Within MS-B86bl, Pb on the In site in monoclinic SrLa2InN (space group P2/m) (1 in 6) (remark: doubtful: it includes the strain energy of another functional's geometry) is found to have a substitution energy of -0.70 eV.